Simulation summary

sodium cadmium iodide (NaCdI<sub>3</sub>) (space group R-3, No. 148), (0001) biaxial strain, ε = +1%
functional: vdW-DF2
computed direct band gap: 1.676 eV

ruthenium aluminum germanide (Ru<sub>12</sub>Al<sub>2</sub>Ge) (space group I4/m, No. 87)
functional: PET-OMat-S (machine-learned potential)
lowest Γ-point phonon frequency excluding acoustic modes (imaginary reported as negative): 104.3 1/cm

La-Sn compound La<sub>4</sub>Sn<sub>3</sub> (space group R-3, No. 148)
functional: optB88-vdW
cell volume per atom: 33.6 Å³/atom

LiAg<sub>2</sub>SbSe<sub>4</sub> (space group I-42m, No. 121)
functional: r²SCAN
remark: without LO-TO splitting
maximum zone-center phonon frequency (no LO-TO splitting): 303 1/cm

CdBaAsF (space group P4/nmm, No. 129)
functional: LDA (VWN)
computed direct band gap: 0.828 eV

lanthanum tantalum niobium oxide (La<sub>2</sub>TaNbO<sub>8</sub>) (space group C2, No. 5), (100) biaxial strain, ε = -0.8%
functional: TASK
remark: doubtful
hole effective mass (harmonic mean over directions): 2.040 m0

Hf-Ru compound Hf<sub>11</sub>Ru (space group Immm, No. 71)
functional: r²SCAN
crystallographic density D<sub>x</sub>: 13.42 g cm⁻³
mean distance to the closest neighbouring atom: 2.854 Å
lattice parameter along the a axis: 4.776 Å
length of lattice vector b: 7.398 Å
length of lattice vector c: 14.46 Å
mean first-shell distance ⟨R⟩ for the Hf site: 3.199 Å

Ni3PtAg5 (space group Imm2), no spin
functional: vdW-DF-C09
density of electronic states g(E) within roughly 0.4 eV on either side of the Fermi level: 1.159 states/eV per atom